Relaxed structures from a DFT study of the reaction OH* + H2S → SH* + H2O (surface group's replacement) on hydroxylated β-Ga2O3(010), with 5.8 terminal OH and 5.8 bridging OH per nm²

They can include metastable forms and reference structures, such as a clean host or a free molecule. Learned potentials proposed many of the starting structures, and made any amorphous part.

A slab (Ga48H32O87S), relaxed in r2SCAN+rVV10 with the first 64 atoms held:
168
Lattice="11.595 0 0 -2.9132 11.8541 0 0 0 27.5" pbc="T T F"
H 0.086 2.013 6
H 5.876 2.017 6.003
H 3.481 5.823 6.08
H 9.279 5.826 6.08
H 0.776 6.104 6.14
H 6.575 6.106 6.142
H 3.143 9.469 6.338
H 8.938 9.467 6.337
O 2.661 6.245 6.365
O 8.458 6.245 6.366
O -0.102 5.953 6.536
O 5.697 5.956 6.537
O 2.764 10.25 6.752
O 8.56 10.249 6.751
O -0.211 1.915 6.909
O 5.583 1.913 6.912
H -0.789 7.461 7.334
H 5.008 7.463 7.335
H 4.661 0.448 7.402
H 10.461 0.448 7.402
H -1.98 11.414 7.382
H 3.818 11.414 7.382
H 4.384 3.201 7.571
H 10.173 3.206 7.567
Ga 0.117 4.928 8.009
Ga 5.914 4.929 8.009
Ga 2.827 6.977 7.999
Ga 8.624 6.977 8
O 1.466 0.061 8.066
O 7.263 0.061 8.067
O -1.32 7.886 8.054
O 4.477 7.888 8.054
O 1.3 11.826 8.139
O 7.098 11.827 8.137
O 1.547 3.789 8.156
O 7.344 3.789 8.156
O 4.306 3.982 8.152
O 10.102 3.982 8.155
O 1.374 8.075 8.207
O 7.172 8.075 8.207
Ga 1.709 9.922 8.244
Ga 7.506 9.922 8.243
Ga 1.116 1.959 8.26
Ga 6.912 1.959 8.261
Ga 2.921 4.041 9.534
Ga 8.717 4.042 9.535
Ga 4.236 1.048 9.645
Ga 10.034 1.049 9.644
O 2.686 2.036 9.598
O 8.483 2.036 9.598
O 0.06 5.902 9.586
O 5.857 5.903 9.587
O 2.857 5.961 9.554
O 8.654 5.961 9.555
Ga -0.029 7.827 9.558
Ga 5.768 7.827 9.558
O 0.17 9.835 9.603
O 5.967 9.835 9.604
Ga -1.381 10.825 9.586
Ga 4.416 10.825 9.586
O 2.834 9.941 9.747
O 8.632 9.941 9.747
O 0.026 1.931 9.768
O 5.823 1.93 9.769
O 4.149 3.983 11.048
O 9.947 3.978 11.047
O -1.292 7.878 11.04
O 1.543 3.851 11.132
O 7.338 3.85 11.13
Ga -0.036 4.837 11.067
Ga 5.762 4.84 11.067
Ga 2.898 6.999 11.077
Ga 8.694 7.004 11.074
O 4.506 7.877 11.052
O 1.331 8.011 11.138
O 7.127 8.012 11.143
O 4.277 0.046 11.188
O 10.073 0.047 11.186
Ga 1.333 1.868 11.218
Ga 7.127 1.87 11.219
Ga 1.552 9.99 11.212
Ga 7.344 9.989 11.21
O -1.401 11.812 11.157
O 4.395 11.814 11.156
Ga 2.979 4.044 12.56
Ga 8.78 4.043 12.561
O 0.054 5.899 12.569
O 5.844 5.903 12.569
O 2.825 5.968 12.607
O 8.612 5.96 12.592
Ga -0.123 7.814 12.564
Ga 5.669 7.819 12.585
O 0.093 9.796 12.647
O 5.888 9.794 12.642
Ga 4.353 1.067 12.73
Ga 10.152 1.073 12.723
O 0.174 1.928 12.737
O 5.966 1.931 12.738
O 2.774 2.059 12.654
O 8.573 2.062 12.652
O 2.713 9.928 12.744
O 8.505 9.937 12.742
Ga -1.476 10.809 12.711
Ga 4.321 10.812 12.711
O 4.284 3.998 13.998
O 10.09 4.009 14.001
O -1.412 7.841 14.017
Ga 0.083 4.893 14.09
Ga 5.875 4.879 14.076
Ga 8.602 6.95 14.141
Ga 2.815 6.974 14.149
O 4.413 7.833 14.087
O 4.265 0.028 14.247
O 10.068 0.046 14.242
O 1.635 3.903 14.171
O 7.437 3.907 14.16
O 1.248 7.94 14.164
O 7.051 7.939 14.185
Ga 1.44 9.956 14.225
Ga 7.248 9.975 14.223
Ga 1.403 1.887 14.255
Ga 7.206 1.899 14.253
O -1.437 11.822 14.261
O 4.351 11.836 14.254
Ga 3.204 3.966 15.508
Ga 9.008 3.991 15.516
Ga -0.303 7.85 15.533
O 5.845 9.738 15.533
O 0.017 1.965 15.64
O 5.81 1.969 15.632
O 2.777 2.144 15.63
O 8.573 2.165 15.634
O 5.882 5.911 15.605
O 0.101 5.952 15.612
Ga 5.575 7.863 15.582
O 0.04 9.694 15.583
O 2.831 5.866 15.672
O 8.648 5.881 15.681
O 2.743 9.872 15.711
O 8.537 9.895 15.738
Ga 4.21 1.008 15.819
Ga 10.001 1.022 15.816
Ga -1.407 10.799 15.812
Ga 4.383 10.799 15.794
H -0.044 2.745 16.223
H 5.766 2.734 16.233
H 5.444 5.395 16.324
H -0.356 5.464 16.339
H 3.258 6.317 16.433
H 9.179 6.392 16.364
H 2.215 10.24 16.456
H 8 10.307 16.458
O 4.503 4.04 16.881
O 10.334 4.039 16.867
O -1.368 7.514 17.015
O 1.529 11.848 17.291
O 7.309 11.848 17.281
H -1.761 8.287 17.429
O -1.238 11.538 17.441
O 4.53 11.504 17.442
H 6.608 0.036 17.736
H 0.85 0.091 17.732
S 4.749 7.609 17.683
H 0.656 11.692 17.694
H 6.437 11.682 17.68
H 4.198 3.978 17.79
H 10.034 4.012 17.779
H 4.38 8.886 17.892

A slab (Ga48H32O87S), relaxed in r2SCAN+rVV10 with the first 64 atoms held:
168
Lattice="11.595 0 0 -2.9132 11.8541 0 0 0 27.5" pbc="T T F"
H 0.086 2.013 6
H 5.876 2.017 6.003
H 3.481 5.823 6.08
H 9.279 5.826 6.08
H 0.776 6.104 6.14
H 6.575 6.106 6.142
H 3.143 9.469 6.338
H 8.938 9.467 6.337
O 2.661 6.245 6.365
O 8.458 6.245 6.366
O -0.102 5.953 6.536
O 5.697 5.956 6.537
O 2.764 10.25 6.752
O 8.56 10.249 6.751
O -0.211 1.915 6.909
O 5.583 1.913 6.912
H -0.789 7.461 7.334
H 5.008 7.463 7.335
H 4.661 0.448 7.402
H 10.461 0.448 7.402
H -1.98 11.414 7.382
H 3.818 11.414 7.382
H 4.384 3.201 7.571
H 10.173 3.206 7.567
Ga 0.117 4.928 8.009
Ga 5.914 4.929 8.009
Ga 2.827 6.977 7.999
Ga 8.624 6.977 8
O 1.466 0.061 8.066
O 7.263 0.061 8.067
O -1.32 7.886 8.054
O 4.477 7.888 8.054
O 1.3 11.826 8.139
O 7.098 11.827 8.137
O 1.547 3.789 8.156
O 7.344 3.789 8.156
O 4.306 3.982 8.152
O 10.102 3.982 8.155
O 1.374 8.075 8.207
O 7.172 8.075 8.207
Ga 1.709 9.922 8.244
Ga 7.506 9.922 8.243
Ga 1.116 1.959 8.26
Ga 6.912 1.959 8.261
Ga 2.921 4.041 9.534
Ga 8.717 4.042 9.535
Ga 4.236 1.048 9.645
Ga 10.034 1.049 9.644
O 2.686 2.036 9.598
O 8.483 2.036 9.598
O 0.06 5.902 9.586
O 5.857 5.903 9.587
O 2.857 5.961 9.554
O 8.654 5.961 9.555
Ga -0.029 7.827 9.558
Ga 5.768 7.827 9.558
O 0.17 9.835 9.603
O 5.967 9.835 9.604
Ga -1.381 10.825 9.586
Ga 4.416 10.825 9.586
O 2.834 9.941 9.747
O 8.632 9.941 9.747
O 0.026 1.931 9.768
O 5.823 1.93 9.769
O 4.151 3.977 11.047
O 9.945 3.975 11.048
O -1.295 7.879 11.039
O 4.505 7.881 11.039
O 1.543 3.849 11.128
O 7.337 3.842 11.137
Ga -0.037 4.834 11.065
Ga 5.762 4.837 11.068
Ga 2.898 7.005 11.071
Ga 8.693 7.001 11.075
O 1.33 8.015 11.138
O 7.127 8.015 11.14
O 4.274 0.049 11.187
O 10.073 0.049 11.187
Ga 1.333 1.87 11.214
Ga 7.128 1.863 11.224
Ga 1.55 9.993 11.21
Ga 7.345 9.993 11.21
O -1.401 11.815 11.156
O 4.396 11.808 11.168
Ga 2.983 4.049 12.56
Ga 8.779 4.038 12.564
O 0.043 5.898 12.564
O 5.846 5.901 12.568
O 2.818 5.966 12.592
O 8.608 5.956 12.593
Ga -0.127 7.814 12.563
Ga 5.67 7.818 12.566
O 0.087 9.8 12.644
Ga 4.353 1.065 12.731
Ga 10.155 1.066 12.729
O 0.175 1.927 12.735
O 2.778 2.062 12.654
O 8.573 2.054 12.667
O 5.886 9.805 12.651
O 2.705 9.946 12.744
O 8.502 9.944 12.742
Ga -1.481 10.816 12.713
Ga 4.318 10.818 12.738
O 5.977 1.907 12.752
O 4.295 4.007 13.997
O 10.082 4.008 14.004
O -1.417 7.84 14.016
O 4.384 7.848 14.021
Ga 0.079 4.888 14.082
Ga 5.882 4.892 14.087
Ga 2.799 6.964 14.137
Ga 8.593 6.957 14.137
O 4.256 0.034 14.25
Ga 1.421 1.903 14.244
O 1.645 3.924 14.154
O 7.433 3.901 14.18
O 1.236 7.937 14.151
O 7.038 7.942 14.155
Ga 1.43 9.961 14.217
Ga 7.234 9.959 14.222
O 10.071 0.037 14.255
Ga 7.204 1.885 14.274
O -1.44 11.829 14.266
O 4.361 11.813 14.312
Ga 3.213 4.003 15.511
Ga 9.003 3.994 15.52
Ga -0.299 7.842 15.525
Ga 5.502 7.852 15.531
O 0.022 2.013 15.601
O 2.774 2.178 15.624
O 8.578 2.157 15.649
O 0.106 5.943 15.606
O 5.904 5.952 15.605
O 0.039 9.689 15.579
O 5.846 9.701 15.582
O 5.813 1.954 15.656
O 2.861 5.897 15.679
O 8.652 5.891 15.678
O 2.731 9.866 15.698
O 8.545 9.86 15.711
Ga 4.194 1.026 15.815
Ga 10.031 1.047 15.804
Ga -1.408 10.791 15.805
Ga 4.382 10.787 15.871
H 5.747 2.736 16.236
H -0.007 2.76 16.224
H -0.353 5.461 16.334
H 5.454 5.47 16.338
H 3.385 6.402 16.367
H 9.183 6.398 16.361
H 2.187 10.168 16.453
H 8.019 10.226 16.452
O 4.536 4.043 16.864
O 10.316 4.045 16.88
O -1.341 7.511 17.025
O 4.464 7.527 17.031
O 4.29 0.026 17.303
O 10.366 0.064 17.286
H -1.693 8.291 17.461
H 4.162 8.309 17.505
O -1.31 11.497 17.453
H 0.754 0.034 17.703
H 0.476 11.758 17.663
H 4.236 3.996 17.775
H 10.007 4.058 17.789
H 9.597 0.035 17.871
S 4.444 11.334 18.015
H 3.181 11.828 18.033

A slab (Ga48H32O87S), relaxed in r2SCAN+rVV10 with the first 64 atoms held:
168
Lattice="11.595 0 0 -2.9132 11.8541 0 0 0 27.5" pbc="T T F"
H 0.086 2.013 6
H 5.876 2.017 6.003
H 3.481 5.823 6.08
H 9.279 5.826 6.08
H 0.776 6.104 6.14
H 6.575 6.106 6.142
H 3.143 9.469 6.338
H 8.938 9.467 6.337
O 2.661 6.245 6.366
O 8.458 6.245 6.366
O -0.102 5.953 6.536
O 5.697 5.956 6.538
O 2.764 10.25 6.752
O 8.56 10.249 6.75
O -0.211 1.915 6.909
O 5.583 1.913 6.912
H -0.789 7.461 7.334
H 5.008 7.463 7.335
H 4.661 0.448 7.402
H 10.461 0.448 7.402
H -1.98 11.414 7.382
H 3.818 11.414 7.382
H 4.384 3.201 7.571
H 10.173 3.206 7.567
Ga 0.117 4.928 8.009
Ga 5.914 4.929 8.009
Ga 2.827 6.977 7.999
Ga 8.624 6.977 8
O 1.466 0.061 8.066
O 7.262 0.062 8.067
O -1.32 7.886 8.054
O 4.476 7.888 8.054
O 1.3 11.826 8.138
O 7.098 11.827 8.137
O 1.547 3.789 8.156
O 7.344 3.789 8.156
O 4.306 3.982 8.152
O 10.102 3.982 8.155
O 1.374 8.075 8.206
O 7.172 8.075 8.206
Ga 1.709 9.922 8.244
Ga 7.506 9.922 8.244
Ga 1.116 1.959 8.26
Ga 6.912 1.959 8.261
Ga 2.921 4.041 9.534
Ga 8.717 4.042 9.535
Ga 4.236 1.048 9.644
Ga 10.034 1.049 9.644
O 2.686 2.036 9.598
O 8.483 2.036 9.598
O 0.06 5.902 9.586
O 5.857 5.903 9.587
O 2.857 5.961 9.554
O 8.654 5.961 9.554
Ga -0.03 7.827 9.558
Ga 5.768 7.827 9.558
O 0.17 9.834 9.603
O 5.967 9.835 9.604
Ga -1.381 10.825 9.586
Ga 4.416 10.825 9.586
O 2.834 9.941 9.747
O 8.632 9.941 9.747
O 0.026 1.931 9.768
O 5.823 1.93 9.769
O 9.948 3.979 11.047
O -1.291 7.88 11.04
O 1.545 3.852 11.136
O 7.338 3.854 11.128
O 4.15 3.988 11.052
Ga -0.034 4.838 11.069
Ga 5.762 4.85 11.08
Ga 2.899 6.998 11.076
Ga 8.696 7.005 11.072
O 4.51 7.872 11.057
O 1.33 8.009 11.136
O 7.128 8.009 11.146
O 4.394 11.818 11.15
O 4.278 0.044 11.185
O 10.073 0.046 11.186
Ga 1.332 1.872 11.22
Ga 7.127 1.874 11.213
Ga 1.548 9.987 11.207
Ga 7.345 9.987 11.213
O -1.402 11.814 11.156
O 8.573 2.062 12.644
Ga 2.987 4.047 12.572
Ga 8.779 4.051 12.559
O 0.053 5.896 12.573
O 5.843 5.896 12.596
O 2.828 5.972 12.609
O 8.614 5.966 12.591
Ga -0.125 7.812 12.565
Ga 5.672 7.812 12.594
O 0.09 9.802 12.642
O 5.893 9.791 12.64
Ga 4.349 1.067 12.722
Ga 10.155 1.074 12.721
O 0.177 1.926 12.742
O 5.958 1.942 12.736
O 2.774 2.059 12.651
O 2.712 9.92 12.735
O 8.504 9.939 12.748
Ga -1.48 10.813 12.711
Ga 4.322 10.798 12.69
O 4.279 3.978 14.014
O 10.087 4.004 14.002
O -1.418 7.851 14.014
O 7.439 3.908 14.148
Ga 0.082 4.889 14.095
Ga 5.863 4.867 14.114
Ga 2.817 7.004 14.135
Ga 8.598 6.955 14.141
O 1.236 7.949 14.149
O 4.419 7.855 14.089
O 4.28 0.03 14.24
O 10.077 0.049 14.242
Ga 7.215 1.9 14.216
O 1.631 3.894 14.184
O 7.047 7.944 14.204
Ga 1.43 9.956 14.211
Ga 7.245 9.977 14.231
O 4.367 11.832 14.218
Ga 1.421 1.89 14.259
O -1.428 11.825 14.262
Ga 3.191 3.986 15.538
Ga 8.991 3.994 15.51
Ga -0.313 7.854 15.531
O 5.844 9.751 15.548
O 2.822 2.14 15.62
O 8.571 2.158 15.622
O 2.804 5.899 15.631
O 5.844 5.896 15.641
O 0.084 5.957 15.611
Ga 5.569 7.859 15.601
O 0.045 9.697 15.587
O 0.038 1.957 15.658
O 5.889 1.974 15.71
O 8.633 5.882 15.676
O 2.747 9.856 15.694
O 8.54 9.913 15.748
Ga 4.257 1.019 15.806
Ga 10.011 1.032 15.81
Ga -1.399 10.809 15.816
Ga 4.374 10.803 15.759
H -0.035 2.744 16.23
H 5.36 5.391 16.35
H -0.372 5.469 16.337
H 6.455 1.671 16.446
H 3.169 6.314 16.435
H 9.16 6.393 16.361
H 2.209 10.191 16.442
H 8 10.314 16.469
O 10.317 4.031 16.859
O 4.223 4.305 17.038
O -1.389 7.522 17.006
O 4.456 0.019 17.3
O 10.191 0.007 17.284
O 4.384 11.762 17.298
H -1.791 8.293 17.415
O -1.204 11.546 17.443
H 4.511 3.531 17.527
H 0.917 0.158 17.732
S 4.765 7.672 17.71
H 0.659 11.726 17.685
H 3.508 11.729 17.714
H 6.411 11.723 17.695
H 10.023 4.032 17.774
H 4.518 8.98 17.9

A slab (Ga48H32O87S), relaxed in r2SCAN+rVV10 with the first 64 atoms held:
168
Lattice="11.595 0 0 -2.9132 11.8541 0 0 0 27.5" pbc="T T F"
H 0.086 2.013 6
H 5.876 2.017 6.003
H 3.481 5.823 6.08
H 9.279 5.826 6.08
H 0.776 6.104 6.14
H 6.575 6.106 6.142
H 3.143 9.469 6.338
H 8.938 9.467 6.337
O 2.661 6.245 6.365
O 8.458 6.245 6.366
O -0.102 5.953 6.536
O 5.697 5.956 6.537
O 2.764 10.25 6.752
O 8.56 10.249 6.751
O -0.211 1.915 6.909
O 5.583 1.913 6.912
H -0.789 7.461 7.334
H 5.008 7.463 7.335
H 4.661 0.448 7.402
H 10.461 0.448 7.402
H -1.98 11.414 7.382
H 3.818 11.414 7.382
H 4.384 3.201 7.571
H 10.173 3.206 7.567
Ga 0.117 4.928 8.009
Ga 5.914 4.929 8.009
Ga 2.827 6.977 7.999
Ga 8.624 6.977 8
O 1.466 0.061 8.066
O 7.263 0.061 8.067
O -1.32 7.886 8.054
O 4.477 7.888 8.054
O 1.3 11.826 8.139
O 7.098 11.827 8.137
O 1.547 3.789 8.156
O 7.344 3.789 8.156
O 4.306 3.982 8.152
O 10.102 3.982 8.155
O 1.374 8.075 8.207
O 7.172 8.075 8.207
Ga 1.709 9.922 8.244
Ga 7.506 9.922 8.243
Ga 1.116 1.959 8.26
Ga 6.912 1.959 8.261
Ga 2.921 4.041 9.534
Ga 8.717 4.042 9.535
Ga 4.236 1.048 9.645
Ga 10.034 1.049 9.644
O 2.686 2.036 9.598
O 8.483 2.036 9.598
O 0.06 5.902 9.586
O 5.857 5.903 9.587
O 2.857 5.961 9.554
O 8.654 5.961 9.555
Ga -0.029 7.827 9.558
Ga 5.768 7.827 9.558
O 0.17 9.835 9.603
O 5.967 9.835 9.604
Ga -1.381 10.825 9.586
Ga 4.416 10.825 9.586
O 2.834 9.941 9.747
O 8.632 9.941 9.747
O 0.026 1.931 9.768
O 5.823 1.93 9.769
O 4.148 3.983 11.048
O 9.947 3.978 11.047
O -1.292 7.878 11.041
O 1.543 3.85 11.132
O 7.339 3.85 11.129
Ga -0.036 4.837 11.067
Ga 5.762 4.84 11.068
Ga 2.898 7 11.076
Ga 8.694 7.003 11.074
O 4.506 7.877 11.052
O 1.331 8.011 11.138
O 7.127 8.012 11.143
O 4.277 0.046 11.188
O 10.073 0.047 11.186
Ga 1.333 1.868 11.218
Ga 7.127 1.87 11.218
Ga 1.552 9.99 11.212
Ga 7.344 9.99 11.21
O -1.4 11.812 11.157
O 4.396 11.814 11.156
Ga 2.979 4.044 12.56
Ga 8.78 4.044 12.561
O 0.054 5.898 12.569
O 5.844 5.904 12.569
O 2.825 5.968 12.606
O 8.613 5.961 12.593
Ga -0.124 7.813 12.565
Ga 5.67 7.819 12.584
O 0.093 9.796 12.647
O 5.888 9.795 12.642
Ga 4.353 1.067 12.73
Ga 10.152 1.072 12.724
O 0.174 1.927 12.737
O 5.966 1.932 12.737
O 2.775 2.059 12.655
O 8.573 2.062 12.652
O 2.713 9.927 12.743
O 8.506 9.937 12.743
Ga -1.476 10.809 12.712
Ga 4.321 10.811 12.71
O 4.284 3.999 13.998
O 10.09 4.008 14.001
O -1.411 7.841 14.019
Ga 0.084 4.892 14.09
Ga 5.875 4.88 14.076
Ga 2.814 6.973 14.148
Ga 8.602 6.951 14.143
O 4.412 7.832 14.084
O 4.265 0.028 14.246
O 10.066 0.045 14.243
O 1.636 3.902 14.171
O 7.437 3.908 14.159
O 1.248 7.939 14.164
O 7.05 7.94 14.185
Ga 1.439 9.955 14.225
Ga 7.248 9.974 14.224
Ga 1.404 1.886 14.255
Ga 7.207 1.9 14.252
O -1.436 11.821 14.262
O 4.352 11.837 14.253
Ga 3.205 3.965 15.509
Ga 9.01 3.992 15.517
Ga -0.302 7.849 15.534
O 5.845 9.736 15.535
O 0.015 1.964 15.638
O 5.81 1.969 15.63
O 2.777 2.144 15.631
O 8.573 2.166 15.634
O 5.884 5.914 15.606
O 0.103 5.95 15.613
Ga 5.569 7.864 15.581
O 0.041 9.693 15.584
O 2.833 5.866 15.67
O 8.65 5.882 15.681
O 2.744 9.873 15.71
O 8.537 9.897 15.739
Ga 4.211 1.008 15.818
Ga 10 1.022 15.817
Ga -1.406 10.799 15.813
Ga 4.384 10.802 15.793
H -0.042 2.74 16.225
H 5.763 2.738 16.227
H 5.45 5.398 16.327
H -0.355 5.46 16.337
H 3.251 6.32 16.434
H 9.181 6.394 16.365
H 2.218 10.241 16.455
H 8 10.311 16.458
O 4.506 4.04 16.879
O 10.335 4.039 16.868
O -1.366 7.509 17.017
O 1.533 11.85 17.291
O 7.312 11.847 17.281
H -1.756 8.28 17.438
O -1.237 11.535 17.443
O 4.531 11.508 17.44
H 6.612 0.048 17.73
H 0.851 0.091 17.733
S 4.735 7.609 17.683
H 0.662 11.692 17.697
H 6.44 11.682 17.682
H 4.211 3.952 17.789
H 10.033 4.04 17.78
H 4.34 8.88 17.881
